Crystal; Symmetry; Method; net magnetic moment μ [μB/atom]
Bi12PdTa2WO28; P1, triclinic; HSE06; 0.0
Ge2TeSe; Pmc21; r2SCAN+rVV10; 0.0
MgNi2O4; I41/amd, tetragonal; r2SCAN+U; 0.3
Zr5Cu16Zn3; P-43m, cubic; r2SCAN; 0.1